DFT results

crystal; system; functional; remark; result
bare copper(111); "reaction Ru(tmm)(CO)3 → Ru(tmm)(CO)2* + CO* (Ru(tmm)(CO)3 = tricarbonyl(trimethylenemethane)ruthenium) at a full inhibitor layer of benzenethiol (bound by PhSH → C6H5S* + ½ H2; 5.4 per nm²), 10 Pa gas pressure, 1.48 nm² cell"; transition-state theory on r²SCAN+rVV10; "not checked against measurements; a surface atom is drawn up, over an unknown barrier; from a constrained structure, not a true saddle; with estimated vibrations"; "log10 of the prefactor of the reaction from the adsorbed state in s⁻¹ (250 °C) 12.6; log10 of the rate constant of the reaction from the adsorbed state in s⁻¹ (250 °C) -17.9; log10 of the reaction probability per collision (250 °C) -32.7"
bare W(110); "reaction HfCl4 → HfCl3* + Cl* at a full inhibitor layer of (dimethylamino)trimethylsilane (bound by SiMe3(NMe2) → SiC5H14N* + ½ H2; 2.0 per nm²), 1.48 nm² cell, gas at 10 Pa"; transition-state theory on r²SCAN+rVV10; "not checked against measurements; from a constrained structure, not a true saddle; the inhibitors move aside, over an unknown barrier; the rate leaves out the wait in a deeper state, so may be far too fast; the top may be a constrained point on the way into the layer; with estimated vibrations"; log10 of the prefactor of the reaction from the adsorbed state in s⁻¹ (250 °C) 11.6
TiN(100) (clean surface); reaction Si2Cl6 → Si(SiCl3)Cl2* + Cl*, 10 Pa gas pressure, 1.16 nm² cell; transition-state theory on r²SCAN+rVV10; "this method missed its lab check on sticking probabilities; a lower path may exist; an unconfirmed saddle; the adsorbed molecule has a nearly broken bond; with estimated vibrations"; log10 of the prefactor of the reaction from the adsorbed state in s⁻¹ (250 °C) 12.3
Mo(110), with half a layer of O in threefold hollows (2×1); "reaction [C4H9S]* + Ru(EtCp)2 → EtCp* + [C4H9S]Ru(EtCp) (Ru(EtCp)2 = bis(ethylcyclopentadienyl)ruthenium) at a full inhibitor layer of butanethiol (bound by BuSH → C4H9S* + ½ H2; 5.0 per nm²), less one molecule per cell,, 1.82 nm² cell, gas at 10 Pa"; transition-state theory on r²SCAN+rVV10; "not checked against measurements; a higher saddle may lie on the way; from a constrained structure, not a true saddle; the reference layer relaxed to a lower form; with estimated vibrations"; "log10 of the prefactor of the reaction from the adsorbed state in s⁻¹ (250 °C) 13.5; log10 of the rate constant of the reaction from the adsorbed state in s⁻¹ (250 °C) -19.1"
amorphous HfO2 surface with an OH density of 6.7 nm⁻²; "reaction O-H* + GaCl3 → O-GaCl2* + HCl at a full inhibitor layer of aniline (bound by aniline + OH* → C6H6N* + H2O; 4.2 per nm²), 10 Pa gas pressure, 1.19 nm² cell"; transition-state theory on r²SCAN+rVV10; "not checked against measurements; one patch of a glass that a learned potential made; with estimated vibrations"; "log10 of the prefactor of the reaction from the adsorbed state in s⁻¹ (250 °C) 13.1; log10 of the rate constant of the reaction from the adsorbed state in s⁻¹ (250 °C) -2.1"
amorphous Ta2O5 with 4.7 OH per nm², carrying the product of O-H* + MoCp2H2 → O-MoH(C5H5)2* + H2; reaction MoH(C5H5)2* + H2 → MoH2(C5H5)* + CpH, 1.27 nm² cell, gas at 10 Pa; transition-state theory on r²SCAN+rVV10; "not checked against measurements; one patch of a glass that a learned potential made; the precursor's own reaction is doubtful; the slab has a lower form"; "log10 of the prefactor of the reaction from the adsorbed state in s⁻¹ (250 °C) 10.5; log10 of the rate constant of the reaction from the adsorbed state in s⁻¹ (250 °C) -8.2"
bare ruthenium(0001); "reaction [C8H17S]* + Hf(NMe2)4 → NMe2* + [C8H17S]Hf(NMe2)3 (Hf(NMe2)4 = tetrakis(dimethylamido)hafnium) at a full inhibitor layer of 1-octanethiol (bound by OctSH → C8H17S* + ½ H2; 5.7 per nm²), less one molecule per cell,, 10 Pa gas pressure, 1.57 nm² cell"; transition-state theory on r²SCAN+rVV10; "not checked against measurements; from a constrained structure, not a true saddle; the reference layer relaxed to a lower form; with estimated vibrations"; "log10 of the prefactor of the reaction from the adsorbed state in s⁻¹ (250 °C) 8.6; log10 of the rate constant of the reaction from the adsorbed state in s⁻¹ (250 °C) -33.1"
amorphous Al2O3 with 7.2 OH per nm²; "reaction SiPh(OMe)3 → SiPh(OMe)2* + OMe* (with one of the surface's OH pulled off it and onto the Si, so that the unit has no bond to the surface; SiPh(OMe)3 = trimethoxy(phenyl)silane), 2.22 nm² cell, gas at 10 Pa"; transition-state theory on r²SCAN+rVV10; "this method missed its lab check on sticking probabilities; a higher saddle may lie on the way; one patch of a glass that a learned potential made; the slab has a lower form; with estimated vibrations"; "log10 of the prefactor of the reaction from the adsorbed state in s⁻¹ (250 °C) 13.1; log10 of the rate constant of the reaction from the adsorbed state in s⁻¹ (250 °C) 2.2"
4H-SiC(0001), with one H on each top Si atom; reaction Si-H* + MoCl5 → Si-MoCl4* + HCl, 0.98 nm² cell, gas at 10 Pa; transition-state theory on r²SCAN+rVV10; "this method missed its lab check on sticking probabilities; from a constrained structure, not a true saddle; on the hexagonally stacked one of this polytype's two terraces; with estimated vibrations"; "log10 of the prefactor of the reaction from the adsorbed state in s⁻¹ (250 °C) 11.8; log10 of the rate constant of the reaction from the adsorbed state in s⁻¹ (250 °C) -6.1"
bare Rh(111); "reaction Hf(NMe2)4 → C8H23HfN4* + H* (by C-H scission; Hf(NMe2)4 = tetrakis(dimethylamido)hafnium) at a full inhibitor layer of aniline (bound by aniline → C6H6N* + ½ H2; 3.0 per nm²), 0.99 nm² cell, gas at 10 Pa"; transition-state theory on r²SCAN+rVV10; "not checked against measurements; r2SCAN+rVV10's magnetism here may be an artefact; with estimated vibrations"; "log10 of the prefactor of the reaction from the adsorbed state in s⁻¹ (250 °C) 8.5; log10 of the rate constant of the reaction from the adsorbed state in s⁻¹ (250 °C) -0.2"
bare Pt(111); "reaction [C2H3O2]* + Hf(NMe2)4 → NMe2* + [C2H3O2]Hf(NMe2)3* (Hf(NMe2)4 = tetrakis(dimethylamido)hafnium) at a full inhibitor layer of acetic acid (bound by AcOH → C2H3O2* + ½ H2; 7.2 per nm²), less one molecule per cell,, 1.67 nm² cell, gas at 10 Pa"; transition-state theory on r²SCAN+rVV10; "not checked against measurements; from a constrained structure, not a true saddle; with estimated vibrations"; "log10 of the prefactor of the reaction from the adsorbed state in s⁻¹ (250 °C) 13.1; log10 of the rate constant of the reaction from the adsorbed state in s⁻¹ (250 °C) -18.9"
amorphous SiO2 with 4.1 OH per nm²; "reaction O-[C6H15Si]* + Ru(EtCp)2 → O-Ru(EtCp)* + [C6H15Si]EtCp (Ru(EtCp)2 = bis(ethylcyclopentadienyl)ruthenium) at a full inhibitor layer of (tert-butyl)(dimethylamino)dimethylsilane (bound by SiMe2(tBu)(NMe2) + H* → SiC6H15* + C2H7N; 2.1 per nm²), less one molecule per cell,, 1.45 nm² cell, gas at 10 Pa"; transition-state theory on r²SCAN+rVV10; "not checked against measurements; from a constrained structure, not a true saddle; one patch of a glass that a learned potential made; the slab has a lower form; with estimated vibrations"; "log10 of the prefactor of the reaction from the adsorbed state in s⁻¹ (250 °C) 11.1; log10 of the rate constant of the reaction from the adsorbed state in s⁻¹ (250 °C) -37.8"
OH-terminated hexagonal La2O3(0001) at a coverage of 10.0 OH nm⁻²; "reaction O-H* + Ru(EtCp)2 → O-Ru(EtCp)* + EtCpH (Ru(EtCp)2 = bis(ethylcyclopentadienyl)ruthenium) at a full inhibitor layer of butanethiol (bound by BuSH + OH* → C4H9S* + H2O; 5.8 per nm²), 10 Pa gas pressure, 1.20 nm² cell"; transition-state theory on r²SCAN+rVV10; "not checked against measurements; crowded by its periodic images; from a constrained structure, not a true saddle; the slab has a lower form; the surface has many forms, and lower ones may exist; with estimated vibrations"; "log10 of the prefactor of the reaction from the adsorbed state in s⁻¹ (250 °C) 12.8; log10 of the rate constant of the reaction from the adsorbed state in s⁻¹ (250 °C) -107.6"
disordered RuO2 layer on Ru(0001), with 3.8 OH per nm² (a model of ruthenium's native oxide); "reaction O-H* + Ru(tmm)(CO)3 → O-Ru(CO)3(tmm·H)* (Ru(tmm)(CO)3 = tricarbonyl(trimethylenemethane)ruthenium) at a full inhibitor layer of pyridine (bound by pyridine → pyridine*; 1.9 per nm²), 1.57 nm² cell, gas at 10 Pa"; transition-state theory on r²SCAN+rVV10; "not checked against measurements; one patch of a glass that a learned potential made; the reference layer relaxed to a lower form; with estimated vibrations"; "log10 of the prefactor of the reaction from the adsorbed state in s⁻¹ (250 °C) 12.4; log10 of the rate constant of the reaction from the adsorbed state in s⁻¹ (250 °C) -1.6"